Computed values

Formula & Functional & Result \\
\hline
CH3|Ge2|Cl at +0.8% strain with 6×10¹² holes per cm² & our DFT code (LDA, rigid bands) & Stark shift of the band gap -24 meV \\
H/Ge₂Si₁/H under 1% tensile strain at an electron density of 6×10¹² cm⁻² & VASP (PBE, rigid bands) & Stark shift of the band gap 49 meV; gate voltage Vg 1.42 V; CET 2.07 nm \\